Simulation summary

With r2SCAN+rVV10, we obtain for orthorhombic CsB₂C₄N (space group Amm2, no. 38) a V/N of 14.6 Å³/atom. With r2SCAN+rVV10, we obtain for triclinic CuIn₃Se₅ (space group P1, no. 1) a bulk modulus B of 38 GPa.